Task: estimate the r2SCAN+rVV10 with HSE06 band edges result for NaMgAs(101) [P4/nmm] on Sr2PdO3(101) [Immm].
Answer: valence band offset ΔEv (positive if lower in the substrate) 1.01 eV and conduction band offset ΔEc (positive if lower in the substrate) 0.74 eV

Task: estimate the r2SCAN+rVV10 with HSE06 band edges result for Al6Ge5(10-11) [R-3c] on AgInTe2(110) [I-42d].
Answer: valence band offset ΔEv (positive if lower in the substrate) 0.41 eV and conduction band offset ΔEc (positive if lower in the substrate) 0.42 eV

Task: estimate the r2SCAN+rVV10 with dielectric-dependent hybrid r2SCAN band edges result for AgInS2(110) [I-42d] on CdSnP2(110) [I-42d] (remark: not checked against measurements).
Answer: valence band offset ΔEv (positive if lower in the substrate) -0.60 eV and conduction band offset ΔEc (positive if lower in the substrate) -0.13 eV

Q: What does r2SCAN+rVV10 with dielectric-dependent hybrid r2SCAN band edges give for GaAs(100) [F-43m] on AlAs(100) [F-43m], lattice match 2?
A: The valence band offset ΔEv (positive if lower in the substrate) is 0.65 eV.
In experiments on the interface of GaAs with AlAs, the valence band offset is 0.45 eV (GaAs's edge is the higher).

Q: What does r2SCAN+rVV10 with HSE06 band edges give for Cs2PbCl6(100) [Fm-3m] on HoN(100) [Fm-3m] (remark: 4f levels left out)?
A: The valence band offset ΔEv (positive if lower in the substrate) is -1.86 eV and the conduction band offset ΔEc (positive if lower in the substrate) is -0.26 eV.

Task: estimate the r2SCAN+rVV10 with HSE06 band edges result for I41/amd BaCu2O2(100) on R-3 ZnSnF6(01-12).
Answer: valence band offset ΔEv (positive if lower in the substrate) 5.40 eV and conduction band offset ΔEc (positive if lower in the substrate) 1.66 eV

Task: estimate the r2SCAN+rVV10 with HSE06 band edges result for ZnS(100) [F-43m] on ZnO(11-20) [P6_3mc].
Answer: valence band offset ΔEv (positive if lower in the substrate) 0.40 eV and conduction band offset ΔEc (positive if lower in the substrate) 1.28 eV
When the interface of ZnS with ZnO is measured, the valence band offset is 1.7 eV (ZnS's edge is the higher, film, 298 K, UPS) and the conduction band offset is 2.15 eV (ZnS's edge is the higher, film, derived from measured valence band offset and bandgap difference, UPS plus bandgaps).

Q: What does r2SCAN+rVV10 with HSE06 band edges give for CrCl3(0001) [R-3] on MgO(100) [Fm-3m]?
A: The valence band offset ΔEv (positive if lower in the substrate) is -2.02 eV and the conduction band offset ΔEc (positive if lower in the substrate) is -4.80 eV.